First-principles data

the reaction TiBr4* → TiBr3* + Br* on Al-terminated Al3Ti(110) precovered with 7.1 CH3 per nm², 1.4 nm² cell; r2SCAN+rVV10//rev-vdW-DF2 (remark: the same calculation in rev-vdW-DF2 missed its lab check on clean surfaces' barriers; the layer has a lower arrangement that the search missed; the search may have missed a lower arrangement of the layer; the layer is metastable; getting through the layer probably has a higher barrier; it binds differently on the clean surface; the clean surface's value is doubtful); coverage-induced shift of the transition-state energy from its clean-surface value, both relative to the gas phase 2.79 eV
the reaction Sc(Me-amd)Cp2* → Sc(CH3NC(CH3)NCH2)Cp2* + H* on Al/Sc-terminated Al3Sc(111) precovered with 2.0 Me-amd per nm², 2.03 nm² cell, Me-amd: N,N'-dimethylacetamidinate; optB88-vdW//rev-vdW-DF2 (remark: the same calculation in rev-vdW-DF2 missed its lab check on clean surfaces' barriers; it binds differently on the clean surface); coverage-induced shift of the transition-state energy from its clean-surface value, both relative to the gas phase 0.16 eV
reaction AlH(CH3)2* → AlH(CH3)* + CH3* on Al-terminated RuAl(100) precovered with 1.9 dmbd per nm², 1.61 nm² cell, dmbd: 2,3-dimethylbutadiene; rev-vdW-DF2 (remark: this method missed its lab check on clean surfaces' barriers; the clean surface's cell may differ in width); coverage-induced shift of the transition-state energy from its clean-surface value, both relative to the gas phase 0.38 eV
decomposition of SiCl4* to SiCl3* + Cl* over silicon-terminated Mo3Si(110) with preadsorbed nitrogen (11.8 atoms/nm²), simulation cell of 1.35 nm² in the surface plane; optB88-vdW//rev-vdW-DF2 (remark: the same calculation in rev-vdW-DF2 missed its lab check on clean surfaces' barriers; the layer has a lower arrangement that the search missed; the surface itself rearranges; counts from the reactant's rearranged layer; may include a further rebuilding of the surface; the clean surface's value is doubtful); coverage-induced shift of the transition-state energy from its clean-surface value, both relative to the gas phase 0.00 eV
reaction NiCp(NO)* → Ni(cyclo[CCHCHCHCH])(NO)* + H* on Ni/Si-terminated NiSi(111) precovered with 7.8 Ni per nm², simulation cell of 1.16 nm² in the surface plane; optB88-vdW//rev-vdW-DF2 (remark: the same calculation in rev-vdW-DF2 missed its lab check on clean surfaces' barriers; it binds differently on the clean surface); coverage-induced shift of the transition-state energy from its clean-surface value, both relative to the gas phase -1.28 eV
the reaction SiH3CH3* → CH3* + SiH3* on Si-terminated NbSi2(10-12) precovered with 7.8 CH3O per nm², 1.53 nm² cell; r2SCAN+rVV10//rev-vdW-DF2 (remark: the same calculation in rev-vdW-DF2 missed its lab check on clean surfaces' barriers; the surface itself rearranges; the layer rearranges into a higher form than its reference, and a lower one may exist; the clean surface was searched harder than the layer; only an estimate, as no saddle converged; it binds differently on the clean surface); coverage-induced shift of the transition-state energy from its clean-surface value, both relative to the gas phase 1.73 eV
the reaction MoHCp(CO)3* → MoH(CO)3* + (Cp)* on Mo(110) precovered with 1.7 (Cp) per nm², 1.75 nm² cell; RPBE//rev-vdW-DF2 (remark: only an estimate, as no saddle converged; the clean surface's value is doubtful); coverage-induced shift of the transition-state energy from its clean-surface value, both relative to the gas phase 0.88 eV
reaction AlH3(N(CH3)3)* → AlH2(N(CH3)3)* + H* on Al-terminated θ-CuAl2(001) precovered with 1.1 hfac per nm², 1.83 nm² cell, hfac: hexafluoroacetylacetonate; RPBE//rev-vdW-DF2 (remark: the clean surface's cell may differ in width); coverage-induced shift of the transition-state energy from its clean-surface value, both relative to the gas phase -0.22 eV
reaction HCOOH* → HCO* + OH* on Ru(0001) precovered with 1.3 cod per nm², 1.59 nm² cell, cod: 1,5-cyclooctadiene; RPBE//rev-vdW-DF2 (remark: the clean surface's cell may differ in width); coverage-induced shift of the transition-state energy from its clean-surface value, both relative to the gas phase 0.06 eV
reaction Co(EtCp)2* → Co(cyclo[C(CHCH3)CHCHCHCH])(EtCp)* + H* on Si-terminated CoSi2(111) precovered with 6.1 Co per nm², simulation cell of 1.49 nm² in the surface plane; r2SCAN+rVV10//rev-vdW-DF2 (remark: the same calculation in rev-vdW-DF2 missed its lab check on clean surfaces' barriers; may include the slab's own magnetism; it binds differently on the clean surface); coverage-induced shift of the transition-state energy from its clean-surface value, both relative to the gas phase -0.84 eV
the reaction Rh(cod)(Cp)* + O* → Rh(cyclo[CCHCHCHCH])(cod)* + OH* on Rh(211) precovered with 7.9 O per nm², 1.78 nm² cell, cod: 1,5-cyclooctadiene; r2SCAN+rVV10//rev-vdW-DF2 (remark: the same calculation in rev-vdW-DF2 missed its lab check on clean surfaces' barriers; the layer rearranges into a higher form than its reference, and a lower one may exist; the slab's lower magnetic state isn't used; the clean surface's cell may differ in width); coverage-induced shift of the transition-state energy from its clean-surface value, both relative to the gas phase 2.71 eV
the reaction Ir(MeCp)(chd)* → Ir(cyclo[C(CH2)CHCHCHCH])(chd)* + H* on Ir(211) precovered with 5.5 H per nm², 1.82 nm² cell, chd: 1,3-cyclohexadiene; rev-vdW-DF2 (remark: this method missed its lab check on clean surfaces' barriers; it binds differently on the clean surface); coverage-induced shift of the transition-state energy from its clean-surface value, both relative to the gas phase 0.50 eV
the reaction SiH3N(CH3)2* → SiH2N(CH3)2* + H* on Si-terminated tetragonal MoSi2(112) precovered with 2.4 (CH3)3CN per nm², 1.65 nm² cell; RPBE//rev-vdW-DF2 (remark: it binds differently on the clean surface; the clean surface's cell may differ in width); coverage-induced shift of the transition-state energy from its clean-surface value, both relative to the gas phase 1.90 eV
adsorbed TaI5 reacting with adsorbed Si to give adsorbed TaI4 plus adsorbed SiI on the Si-terminated (10-12) surface of TaSi2 precovered with 11.8 Si per nm², simulation cell of 1.53 nm² in the surface plane; optB88-vdW//rev-vdW-DF2 (remark: the same calculation in rev-vdW-DF2 missed its lab check on clean surfaces' barriers; the barrier may be too high, as the path starts above the reactants' lowest state; the surface itself rearranges; the clean surface was searched harder than the layer); coverage-induced shift of the transition-state energy from its clean-surface value, both relative to the gas phase 0.57 eV
the reaction Al(C2H5)3* → Al(C2H5)2* + C2H5* on Al-terminated Al3Ta(110) precovered with 7.2 Cl per nm², 1.4 nm² cell; r2SCAN+rVV10//rev-vdW-DF2 (remark: the same calculation in rev-vdW-DF2 missed its lab check on clean surfaces' barriers; the barrier may be far too high, as the path may not begin at the reactant's lowest pose; the surface itself rearranges; counts from the reactant's rearranged layer; the top may be too high, as its layer is in a higher form than the reactant's; may include a further rebuilding of the surface; it binds differently on the clean surface; the clean surface's value is doubtful); coverage-induced shift of the transition-state energy from its clean-surface value, both relative to the gas phase 1.30 eV
reaction SiH3CH3* → SiH2CH3* + H* on Si-terminated C54-TiSi2(111) precovered with 3.9 (Cp) per nm², simulation cell of 1.82 nm² in the surface plane; RPBE//rev-vdW-DF2 (remark: the layer has a lower arrangement that the search missed; it binds differently on the clean surface; the clean surface's cell may differ in width; the clean surface's value is doubtful); coverage-induced shift of the transition-state energy from its clean-surface value, both relative to the gas phase 1.68 eV
dissociation of CoH(PF3)4* into CoH(PF3)3* and PF3* on the Co/Si-terminated CoSi(100) surface precovered with 14.1 Si atoms per nm², simulation cell of 1.56 nm² in the surface plane; rev-vdW-DF2 (remark: this method missed its lab check on clean surfaces' barriers; the clean surface's value is doubtful); coverage-induced shift of the transition-state energy from its clean-surface value, both relative to the gas phase 0.87 eV
reaction Ir(CH2CHCH2)(CH2CCH2)* → Ir(CH2CHCH2)* + CH2CCH2* on Si-terminated IrSi(011) (axes b < a < c) precovered with 15.3 Si per nm², simulation cell of 1.57 nm² in the surface plane; rev-vdW-DF2 (remark: this method missed its lab check on clean surfaces' barriers; the saddle has no imaginary mode on a rigid slab; the surface itself rearranges; the layer is metastable; the saddle is mainly another motion than the bond's breaking; it binds differently on the clean surface); coverage-induced shift of the transition-state energy from its clean-surface value, both relative to the gas phase -0.41 eV
elementary step Si2Cl6* → SiCl2SiCl3* + Cl* on the Si-precovered (15.8 per nm²) Si-terminated PtSi(011) surface, axes b < a < c, simulation cell of 1.58 nm² in the surface plane; rev-vdW-DF2 (remark: this method missed its lab check on clean surfaces' barriers; the search may have missed a lower arrangement of the layer; DFT didn't follow the whole path; it binds differently on the clean surface); coverage-induced shift of the transition-state energy from its clean-surface value, both relative to the gas phase -0.03 eV
reaction SiH2Cl2* → SiH2Cl* + Cl* on Ru/Si-terminated CsCl-type RuSi(110) precovered with 12.3 O per nm², simulation cell of 0.97 nm² in the surface plane; rev-vdW-DF2 (remark: this method missed its lab check on clean surfaces' barriers; the layer has a lower arrangement that the search missed; the surface itself rearranges; the layer rearranges into a higher form than its reference, and a lower one may exist; the search may have missed a lower arrangement of the layer; may include a further rebuilding of the surface; only an estimate, as no saddle converged; it binds differently on the clean surface); coverage-induced shift of the transition-state energy from its clean-surface value, both relative to the gas phase 2.41 eV
reaction NiCp(NO)* → Ni(NO)* + (Cp)* on Al/Ni-terminated NiAl(110) precovered with 22.4 Ni per nm², simulation cell of 0.94 nm² in the surface plane; RPBE//rev-vdW-DF2 (remark: the surface itself rearranges; the layer rearranges into a higher form than its reference, and a lower one may exist; the clean surface was searched harder than the layer; only an estimate, as no saddle converged; it binds differently on the clean surface); coverage-induced shift of the transition-state energy from its clean-surface value, both relative to the gas phase -3.46 eV